Calculated properties

Crystal, Symmetry, System, Theory, Remark, Result
diniobium trioxide(10-11) slab, "R-3, no. 148", 12.5 Å thick, HSE06, -, mean distance to the nearest neighbour 1.988 Å; distance between the film's outermost nuclei 11.38 Å; shortest distance between two atoms 1.863 Å
Al4Mg2Sr3(110) slab, "C2/m, no. 12", 8.8 Å thick, PBEsol, -, mean distance to the nearest neighbour 2.902 Å; distance between the film's outermost nuclei 7.155 Å; shortest distance between two atoms 2.590 Å
AlRu3Ta2(101) slab, "P4/mmm, no. 123", 8.8 Å thick, r²SCAN, -, mean distance to the nearest neighbour 2.550 Å; distance between the film's outermost nuclei 7.683 Å; shortest distance between two atoms 2.437 Å
Ti3Pt2NiGe3, P3m1, "(11-20) surface, 8.2 Å film", r²SCAN, -, mean distance to the nearest neighbour 2.439 Å; distance between the film's outermost nuclei 6.486 Å; shortest distance between two atoms 2.342 Å
Zn3Au2PdZr3(10-10) slab, "P-62m, no. 189", 19.3 Å thick, PBEsol, -, mean distance to the nearest neighbour 2.689 Å; distance between the film's outermost nuclei 17.33 Å; shortest distance between two atoms 2.611 Å
CsO2Cl(100) slab, "Cmcm, no. 63", 6.5 Å thick, r²SCAN, -, mean distance to the nearest neighbour 1.932 Å; distance between the film's outermost nuclei 5.479 Å; shortest distance between two atoms 1.557 Å
Mo3TaC2N2(11-20) slab, "P-6m2, no. 187", 4.3 Å thick, r²SCAN, -, mean distance to the nearest neighbour 2.056 Å; distance between the film's outermost nuclei 2.784 Å; shortest distance between two atoms 1.993 Å
ScW, P4/nmm, "(101) surface, 11.8 Å film", r²SCAN, -, mean distance to the nearest neighbour 2.729 Å; distance between the film's outermost nuclei 10.25 Å; shortest distance between two atoms 2.486 Å
ordered Sr0.8Ca0.2O(001) slab, "I4/m, no. 87", 10.1 Å thick, HSE06, -, mean distance to the nearest neighbour 2.455 Å; distance between the film's outermost nuclei 7.627 Å; shortest distance between two atoms 2.364 Å
InAu2Dy(110) slab, "Fm-3m, no. 225", 4.9 Å thick, PBEsol, -, mean distance to the nearest neighbour 2.901 Å; distance between the film's outermost nuclei 2.469 Å; shortest distance between two atoms 2.897 Å
polonium(11-20) slab, "R-3m, no. 166", 11.9 Å thick, PBEsol, -, mean distance to the nearest neighbour 3.226 Å; distance between the film's outermost nuclei 9.296 Å; shortest distance between two atoms 3.209 Å
manganese(IV) oxide(001) slab, "Fd-3m, no. 227", 6.0 Å thick, HSE06, not the ground state, mean distance to the nearest neighbour 1.823 Å; distance between the film's outermost nuclei 4.191 Å; shortest distance between two atoms 1.788 Å
CuCo2Zr2(100) slab, "P4/mbm, no. 127", 13.2 Å thick, r²SCAN, -, mean distance to the nearest neighbour 2.521 Å; distance between the film's outermost nuclei 12.22 Å; shortest distance between two atoms 2.463 Å
Pd8Al2Sb, C2/m, "(100) surface, 19.8 Å film", r²SCAN, -, mean distance to the nearest neighbour 2.528 Å; distance between the film's outermost nuclei 18.39 Å; shortest distance between two atoms 2.470 Å
GaAuZr4N2(11-20) slab, "P-6m2, no. 187", 8.1 Å thick, r²SCAN, -, mean distance to the nearest neighbour 2.317 Å; distance between the film's outermost nuclei 7.014 Å; shortest distance between two atoms 2.086 Å
CuPt3, -, "thin film exposing the (110) face, t_film ≈ 10 Å, surface ∥ parent {100}_cubic, outermost Pt → Pd", PBEsol, -, mean distance to the nearest neighbour 2.613 Å; height between the outermost atoms 7.702 Å; distance from a replaced site to the nearest atom of the rest of the film 2.606 Å
RuV8(101) slab, "I4/mmm, no. 139", 8.4 Å thick, r²SCAN, -, mean distance to the nearest neighbour 2.457 Å; distance between the film's outermost nuclei 7.167 Å; shortest distance between two atoms 2.393 Å
δ-platinum dibismuthide(100) slab, -, 11.2 Å thick, r²SCAN, -, mean distance to the nearest neighbour 2.704 Å; distance between the film's outermost nuclei 10.74 Å; shortest distance between two atoms 2.654 Å
PbFrCO3F(11-20) slab, "P-6m2, no. 187", 10.8 Å thick, HSE06, -, mean distance to the nearest neighbour 1.874 Å; distance between the film's outermost nuclei 10.63 Å; shortest distance between two atoms 1.249 Å
TlLi2AsS4(100) slab, "I-42m, no. 121", 13.2 Å thick, HSE06, -, mean distance to the nearest neighbour 2.365 Å; distance between the film's outermost nuclei 12.35 Å; shortest distance between two atoms 2.138 Å
LuSF(11-20) slab, "R-3m, no. 166", 7.8 Å thick, HSE06, -, mean distance to the nearest neighbour 2.363 Å; distance between the film's outermost nuclei 6.179 Å; shortest distance between two atoms 2.137 Å
In2Bi2Sb2Te9, "C2/m, no. 12", "2D sheet, thickness 1 layer", r2SCAN+D3(BJ), -, mean distance to the nearest neighbour 2.974 Å; height between the outermost atoms 7.433 Å; lattice constant a 4.289 Å; lattice constant b 22.31 Å
Bi2SnHg(11-20) slab, "R-3m, no. 166", 4.4 Å thick, r²SCAN, -, mean distance to the nearest neighbour 3.022 Å; distance between the film's outermost nuclei 3.049 Å; shortest distance between two atoms 2.968 Å
MgZrSb, I4/mmm, "(001) surface, 14.7 Å film", r²SCAN, -, mean distance to the nearest neighbour 3.007 Å; distance between the film's outermost nuclei 11.97 Å; shortest distance between two atoms 2.884 Å
Ga2In2N3As(010) slab, "Cm, no. 8", 6.8 Å thick, PBEsol, -, mean distance to the nearest neighbour 2.016 Å; distance between the film's outermost nuclei 6.655 Å; shortest distance between two atoms 1.863 Å
Al3Rh(0001) slab, "P63/mmc, no. 194", 15.5 Å thick, r²SCAN, -, mean distance to the nearest neighbour 2.504 Å; distance between the film's outermost nuclei 14.17 Å; shortest distance between two atoms 2.457 Å
NbHf2Ge(110) slab, "P4/mmm, no. 123", 7.4 Å thick, r²SCAN, -, mean distance to the nearest neighbour 2.854 Å; distance between the film's outermost nuclei 5.441 Å; shortest distance between two atoms 2.815 Å
arsenopyrite-type rhodium diphosphide(100) slab, -, 5.3 Å thick, r²SCAN, -, mean distance to the nearest neighbour 2.211 Å; distance between the film's outermost nuclei 3.313 Å; shortest distance between two atoms 2.173 Å
AgAuMgSr(11-20) slab, "R3m, no. 160", 7.0 Å thick, r²SCAN, -, mean distance to the nearest neighbour 2.852 Å; distance between the film's outermost nuclei 4.732 Å; shortest distance between two atoms 2.665 Å
inverse Heusler GaCoMn2(110) slab, -, 6.0 Å thick, PBEsol, doubtful, mean distance to the nearest neighbour 2.384 Å; distance between the film's outermost nuclei 4.524 Å; shortest distance between two atoms 2.320 Å
Sc6Sb3AsSe2(010) slab, "C2/m, no. 12", 17.7 Å thick, r²SCAN, -, mean distance to the nearest neighbour 2.753 Å; distance between the film's outermost nuclei 16.61 Å; shortest distance between two atoms 2.612 Å
AuLaO3(100) slab, "P21/m, no. 11", 15.3 Å thick, HSE06, -, mean distance to the nearest neighbour 2.061 Å; distance between the film's outermost nuclei 13.79 Å; shortest distance between two atoms 1.966 Å